Relaxed structures from a DFT study of Zn on Hf's site near the interface of amorphous HfO2 on amorphous InGaZnO4

They can include metastable forms and reference structures, such as a clean host or a free molecule. Learned potentials proposed many of the starting structures, and made any amorphous part.

A periodic cell (Ga40Hf79In40O320Zn41, charge -1, net moment 1 μB), relaxed in HSE06:
520
Lattice="11 11 0 -11 11 0 0 0 26.3517" pbc="T T T"
O -4.955 8.459 0.125
O -3.119 12.085 0.06
O 8.019 12.481 0.138
O 5.974 8.314 0.171
In -9.316 9.359 0.215
In 1.706 9.317 0.261
O 4.345 5.701 0.425
O 4.314 16.835 0.448
O -5.825 11.123 0.487
O 5.011 11.31 0.475
Ga 0.841 4.362 0.686
O 3.418 8.289 0.657
O -7.589 8.354 0.671
Ga 0.86 15.336 0.726
O -0.635 5.607 0.868
In -1.452 13.159 0.9
O -0.599 16.625 0.899
In -1.251 2.12 1.039
Zn -5.773 13.051 1.008
Zn 5.146 13.211 1.078
O 0.205 18.986 1.111
O 0.169 7.979 1.151
O -3.333 9.81 1.521
O 7.623 9.834 1.453
Zn -4.053 7.462 1.561
Zn 6.961 7.458 1.604
O -3.817 5.396 1.652
In 4.968 9.578 1.726
O -3.812 16.412 1.681
In -6.163 9.594 1.818
O -10.275 10.322 1.847
Zn 7.273 11.676 1.816
In -1.35 20.562 1.822
In -1.31 9.528 1.881
O 0.738 10.296 1.876
In -9.088 12.033 1.926
In 1.866 12.049 1.902
O 0.716 2.826 1.964
O 1.826 5.375 1.966
O 0.723 13.839 1.985
O 1.832 16.364 2.001
Zn -3.732 11.612 2.067
Ga -2.009 5.514 2.217
In 3.641 6.635 2.172
O -7.359 13.171 2.218
Ga -2.001 16.524 2.222
In 3.599 17.661 2.217
O -2.262 7.434 2.32
O 3.577 13.191 2.258
O -2.232 18.462 2.31
O -4.403 13.427 2.383
Ga 0.625 17.774 2.447
Ga 0.651 6.779 2.481
O 6.519 13.403 2.485
O -1.771 14.691 2.643
O -1.774 3.689 2.696
O 3.257 10.447 2.722
O -1.757 11.924 2.683
O 9.255 11.867 2.706
O -5.658 7.767 2.776
O 5.34 7.758 2.8
O -7.802 10.448 2.849
Zn 2.954 3.821 2.871
Zn 2.936 14.83 2.942
Zn -4.805 15.225 2.915
Zn 6.204 15.25 2.937
O 1.996 7.833 3.11
O 1.958 18.828 3.124
O 5.859 10.843 3.325
O -5.144 10.854 3.409
O 4.505 4.905 3.463
Ga 1.738 9.638 3.539
O 4.504 15.93 3.489
O -0.538 5.95 3.641
Ga -9.409 9.619 3.567
O -0.548 16.942 3.637
Zn -6.762 11.94 3.723
Zn 4.262 11.925 3.679
In 0.089 3.868 3.812
Zn 8.092 13.405 3.826
Zn -2.838 13.45 3.837
In 0.093 14.863 3.791
O -0.801 9.301 3.939
O -0.685 20.295 3.899
O -9.778 11.613 4.103
O 1.242 11.583 4.089
O -3.372 5.979 4.533
In -1.929 7.597 4.522
O -3.348 17.007 4.539
In -1.891 18.618 4.508
O 1.99 4.023 4.558
In -0.797 11.358 4.587
In 10.192 11.372 4.595
O 1.97 15.042 4.623
In -5.235 7.178 4.734
In 5.782 7.204 4.753
Ga 6.847 10.398 4.771
Ga -4.159 10.374 4.856
O 3.671 6.832 4.96
O -3.756 8.636 5.014
O 7.285 8.668 4.966
O -4.204 14.272 5.041
O 3.662 17.861 4.964
O 6.775 14.275 5.074
O -0.752 2.628 5.213
O 8.173 11.676 5.23
O -0.771 13.628 5.191
O -2.815 11.65 5.254
O -8.964 9.435 5.433
O 2.106 9.444 5.399
O -7.256 12.708 5.415
O 3.744 12.673 5.384
In 3.632 4.836 5.534
In 3.622 15.865 5.567
Ga -3.759 4.821 5.911
Ga -3.741 15.824 5.888
Ga -8.014 8.041 6.147
Ga 3.002 8.023 6.129
In -8.988 11.619 6.088
In 2.031 11.604 6.083
Zn 5.43 13.15 6.055
Zn -5.553 13.157 6.064
O -5.379 5.631 6.32
O -5.024 11.088 6.337
O 5.975 11.081 6.275
O -5.366 16.611 6.304
O -1.102 7.49 6.465
O -0.023 10.724 6.494
O -1.092 18.5 6.459
O -0.05 21.743 6.496
O -6.274 8.49 6.746
O 4.757 8.466 6.709
Zn 0.369 8.781 6.761
Zn 0.371 19.795 6.755
Ga -0.354 14.041 6.938
Ga -0.365 3.039 6.957
Ga -3.253 11.971 7.093
Ga 7.722 11.955 7.074
O 0.059 4.758 7.436
O -2.688 4.895 7.414
O 1.802 7.435 7.371
Ga 4.887 10.148 7.432
O 0.069 15.754 7.434
O -2.671 15.894 7.394
O 1.806 18.429 7.396
Ga -6.132 10.161 7.481
O 0.995 1.908 7.618
O 3.281 4.504 7.551
Ga -1.251 6.084 7.591
O 1.005 12.907 7.598
O 3.284 15.507 7.58
Ga -1.237 17.087 7.578
Zn -5.463 6.985 7.734
Zn 5.552 6.959 7.723
O -7.876 10.722 7.708
O 3.141 10.691 7.699
O -4.519 13.242 7.709
O 6.461 13.218 7.711
O -1.817 2.163 7.77
O -1.797 13.164 7.767
Zn 1.736 5.608 8.075
O -2.543 10.594 8.089
O 8.45 10.584 8.064
Zn 1.736 16.611 8.101
In -0.597 11.376 8.43
In 10.378 11.378 8.431
O -3.828 7.296 8.698
O 7.171 7.28 8.702
O 0.601 9.528 8.845
O 0.586 20.535 8.835
In -3.214 3.44 8.924
In -3.202 14.464 8.92
O 5.755 10.405 8.995
O -5.26 10.42 9.05
Zn 2.031 2.252 9.168
Ga 4.191 4.541 9.241
O 4.478 6.443 9.233
Zn 2.029 13.266 9.158
O -0.767 6.659 9.333
In -3.451 9.201 9.275
In 7.536 9.196 9.255
Ga -8.638 9.998 9.258
Ga 2.386 9.998 9.262
Ga 4.2 15.534 9.264
O 4.5 17.439 9.267
O -0.759 17.657 9.327
Zn 5.49 12.355 9.448
Zn -5.502 12.401 9.454
O -7.07 13.692 9.553
O 3.935 13.681 9.557
O -7.379 8.907 10.014
O -4.906 15.493 9.982
O 6.098 15.487 9.996
O 2.382 5.38 10.092
Ga -0.109 8.319 10.063
O 3.618 8.912 10.071
O 2.395 16.396 10.117
Ga -0.111 19.319 10.052
O -8.85 11.464 10.29
O 2.142 11.474 10.272
O -3.831 12.975 10.287
O 7.149 12.96 10.295
O -0.911 11.9 10.391
O 10.076 11.901 10.394
In -4.682 6.603 10.549
Ga 3.136 7.121 10.534
Ga 3.15 18.136 10.548
O -2.016 3.957 10.618
In 6.299 6.606 10.555
O -1.732 9.008 10.597
O -2.003 14.961 10.606
O -1.735 20.009 10.579
Ga -1.39 5.681 10.786
Ga -1.392 16.687 10.784
O 1.351 13.757 10.94
O 1.353 2.745 10.953
O 1.373 7.873 11.067
O -4.532 8.775 11.084
O 6.483 8.773 11.079
Ga -6.095 9.848 11.101
O 1.379 18.898 11.061
Ga 4.907 9.797 11.187
O 5.007 11.629 11.294
O -5.974 11.676 11.304
In -2.675 11.694 11.365
In 8.313 11.686 11.37
Ga 1.693 4.406 11.626
O -2.837 6.433 11.613
Zn -10.366 11.618 11.551
Zn 0.642 11.611 11.554
In 3.376 12.84 11.567
In -7.623 12.855 11.579
Ga 1.698 15.405 11.635
O -2.844 17.428 11.611
Zn -4.229 14.38 11.692
Zn 6.775 14.376 11.693
O 4.513 6.721 11.828
O -0.01 5.203 11.903
O -6.462 6.732 11.875
O -0.01 16.204 11.898
O 3.466 3.926 12.173
O 3.481 14.912 12.156
In -1.153 3.253 12.489
In -2.415 8.448 12.537
In -1.136 14.244 12.468
In -2.428 19.448 12.508
O 0.297 9.943 12.561
O 0.271 20.951 12.557
O -6.762 9.426 12.787
Ga 4.439 5.254 12.889
O 4.304 9.416 12.898
O -3.075 13.182 12.89
O 7.92 13.178 12.894
Ga 4.457 16.221 12.891
Ga 1.035 19.322 12.944
Ga 1.051 8.316 12.957
O -2.93 10.51 12.989
O 8.034 10.505 12.991
O -4.837 15.545 13.139
O -0.238 1.569 13.187
O -0.229 12.564 13.181
O 6.177 15.53 13.153
O -8.369 12.031 13.325
O 2.625 12.027 13.315
O -0.62 18.479 13.34
O -0.614 7.486 13.358
O 2.004 17.701 13.435
O 2.018 6.712 13.453
Zn -5.469 8.279 13.497
O 1.148 3.917 13.602
O 1.155 14.911 13.595
Zn -3.256 5.804 13.718
Zn 5.615 8.396 13.748
Zn -3.246 16.797 13.721
O -3.767 7.646 13.832
O 7.281 7.645 13.854
Zn -0.722 10.722 13.943
Zn 10.264 10.725 13.942
O -1.614 4.625 13.992
O -1.607 15.606 13.982
Hf 0.243 5.737 14.136
Zn -7.738 10.332 14.139
Hf 0.223 16.729 14.122
Zn 3.25 10.351 14.178
Hf 1.413 2.123 14.468
Hf 1.422 13.12 14.48
Hf -3.595 11.971 14.612
Hf 7.386 11.975 14.616
O 4.276 5.564 14.716
O 1.859 8.867 14.746
O 4.257 16.522 14.716
O 1.841 19.861 14.722
O -5.373 13.263 15.071
O 5.633 13.262 15.095
Hf 2.988 18.15 15.25
Hf 3.021 7.194 15.291
O -6.282 8.218 15.327
O -2.062 10.873 15.36
O 8.932 10.896 15.35
Hf -5.339 15.242 15.39
Hf 5.656 15.24 15.421
O 4.752 8.251 15.497
O -10.36 11.316 15.507
O 0.633 11.312 15.497
O -3.642 16.143 15.65
O -3.663 5.195 15.664
O -4.931 10.837 15.711
O 6.057 10.827 15.722
O -2.586 13.341 15.713
O 8.413 13.367 15.697
O 1.657 5.711 15.818
O 1.655 16.68 15.81
O 0.073 2.8 15.931
O -0.794 6.004 15.918
O -8.154 13.616 15.86
O 2.868 13.627 15.856
O 0.066 13.776 15.931
O -0.787 16.99 15.911
O -7.681 10.743 16.049
O 3.257 10.803 16.074
Hf -1.826 4.278 16.19
Hf -1.795 15.247 16.188
Hf -1.038 1.166 16.542
Hf -6.495 12.26 16.524
Hf -1.029 12.136 16.554
Hf 4.53 12.239 16.556
Hf -9.695 9.726 16.692
Hf 1.311 9.755 16.727
Hf -5.147 9.041 16.778
O 7.549 7.802 16.905
O -3.478 8.036 16.938
Hf 6.008 9.083 16.97
O -0.191 8.257 17.129
O 2.411 18.864 17.118
O -0.185 19.237 17.11
O 2.412 7.866 17.162
O -5.611 15.308 17.329
Hf 0.597 6.411 17.441
O 5.396 15.307 17.356
Hf 0.618 17.398 17.439
Hf 1.727 3.32 17.498
Hf 1.789 14.342 17.503
O -0.142 4.325 17.677
O -0.083 15.327 17.653
O -0.521 10.6 17.794
O 10.368 10.573 17.756
O -5.897 7.419 17.911
O -2.711 4.608 17.959
O 5.181 7.494 18.046
O -5.173 12.485 18.029
O 5.91 12.51 18.044
O -2.662 15.59 17.955
Hf -1.953 8.747 18.14
Hf -4.216 17.08 18.139
Hf -1.983 19.657 18.105
Hf -4.26 6.115 18.171
O -1.717 1.926 18.278
O 7.567 10.065 18.266
O -8.793 10.259 18.345
O -1.649 12.954 18.297
O -7.56 13.287 18.273
O 3.508 13.268 18.267
O 2.196 10.256 18.397
O -5.912 9.939 18.491
O 4.94 10.04 18.504
O -3.051 10.391 18.54
O 2.134 16.142 18.548
O 0.98 1.911 18.632
O 2.081 5.132 18.552
O 1.066 13.001 18.709
Hf -7.45 8.504 19.007
Hf 3.537 8.521 19.03
Hf -5.797 14.224 19.15
O -2.878 7.194 19.219
Hf 5.256 14.223 19.186
O -2.833 18.127 19.223
Hf -1.22 3.723 19.297
O -0.418 6.184 19.314
Hf -1.133 14.724 19.297
O -0.389 17.122 19.32
Hf -1.303 11.377 19.65
Hf 9.845 11.38 19.617
O -5.163 5.31 19.717
O 1.675 7.78 19.714
Hf 6.305 11.23 19.68
Hf -4.684 11.265 19.739
Hf -8.437 11.826 19.698
Hf 2.603 11.836 19.698
O -5.155 16.267 19.701
O 1.676 18.757 19.671
O -1.002 20.068 19.89
O -1.008 9.044 19.958
O -4.181 13.486 20.164
O 6.864 13.549 20.237
Hf 1.355 5.769 20.367
O -6.453 12.276 20.368
O 4.603 12.282 20.375
Hf 1.403 16.759 20.37
O -2.368 4.749 20.545
O -2.341 15.7 20.534
O -6.737 7.591 20.643
O -7.967 9.919 20.584
O 3.02 9.939 20.645
O -10.395 11.146 20.628
O 0.552 11.179 20.633
O -1.223 2.129 20.692
O 0.37 4.054 20.721
O 4.263 7.611 20.682
O 8.157 11.042 20.658
O -1.249 13.157 20.748
O 0.449 15.024 20.723
O -6.842 14.832 20.786
O 4.2 14.823 20.821
Hf -1.753 6.659 20.922
O -2.891 11.173 20.904
Hf -1.729 17.59 20.928
Hf 0.81 9.134 21.044
Hf 0.804 20.095 21.025
O -5.009 9.936 21.423
O 6.026 9.914 21.399
O -8.75 13.02 21.372
O 2.332 12.967 21.416
Hf 4.666 5.723 21.582
Hf 4.669 16.734 21.61
O 0.149 7.04 21.748
Hf -3.515 14.546 21.736
O 0.17 18.028 21.725
Hf -3.466 3.575 21.819
O -3.062 18.786 21.797
Hf 0.364 2.263 21.908
O -3.067 7.837 21.877
Hf 0.426 13.209 21.857
O 2.533 5.932 21.969
O 2.551 16.928 21.988
Hf -6.803 9.236 22.244
O -4.502 5.229 22.318
Hf 4.225 9.217 22.259
Hf 7.942 9.733 22.29
Hf -6.896 13.34 22.314
O -4.493 16.223 22.272
Hf -3.093 9.79 22.388
Hf 4.181 13.333 22.356
O -0.888 20.537 22.534
O 2.094 8.694 22.604
O -0.93 9.57 22.576
O 2.1 19.688 22.564
O -2.065 5.639 22.841
O -6.973 11.242 22.838
O -2.044 16.632 22.845
O 4.222 11.229 22.874
O -4.865 13.426 22.881
O 6.237 13.378 22.987
O -2.074 2.829 23.11
O -5.922 7.416 23.071
O 5.082 7.39 23.089
O 4.142 4.294 23.201
O -2.326 13.912 23.24
O 4.165 15.272 23.239
Hf 1.54 6.969 23.436
Hf 1.527 17.987 23.449
O 0.586 0.836 23.454
O 0.515 3.437 23.529
O 0.612 11.809 23.454
O 0.376 14.37 23.512
Hf -3.769 6.759 23.585
Hf -3.748 17.749 23.552
O 8.524 11.199 23.825
O 7.29 8.763 23.988
O -2.494 11.132 24.011
O -3.788 8.812 24.1
Hf -1.255 4.423 24.25
O -7.747 13.131 24.299
O 3.218 13.066 24.271
Hf -1.319 15.418 24.333
Hf -0.607 10.429 24.378
Hf 10.333 10.423 24.357
O -7.046 9.301 24.491
O 3.947 9.268 24.5
O 0.092 6.047 24.578
O -4.886 11.333 24.59
Hf 7.518 12.904 24.578
Hf -3.7 13.011 24.577
O 0.1 17.009 24.567
O 2.94 6.325 24.692
O 2.949 17.39 24.69
O 0.659 19.611 24.847
O -5.142 5.934 24.916
O 0.616 8.649 24.9
Hf 4.076 11.235 24.891
Hf -6.876 11.262 24.871
O -5.109 16.859 24.878
Hf 1.199 2.056 25.003
O 6.139 11.291 25.005
Hf 1.182 13.074 24.993
O -2.923 3.808 25.18
Hf 3.97 4.354 25.165
O -2.531 6.518 25.247
Hf 3.955 15.454 25.203
O -2.492 17.359 25.238
Hf 4.565 7.421 25.311
Hf -6.438 7.489 25.34
O -2.779 14.622 25.587
O -5.455 14.09 25.737
Zn 7.346 9.627 25.775
Hf -3.712 10.05 25.788
Hf -0.821 18.284 25.838
O -0.181 0.773 25.904
O -0.319 3.344 25.904
Hf -0.844 7.297 25.851
O -1.69 9.282 25.895
O -0.228 11.833 25.917
O 5.437 14.255 25.884
O -0.28 14.36 25.929
O -1.604 20.222 25.858
O 2.23 3.689 26.014
O 2.235 14.703 25.997
O -8.61 11.41 26.128
O 2.325 11.364 26.097
Zn -4.21 4.787 26.214
Zn -4.169 15.831 26.228
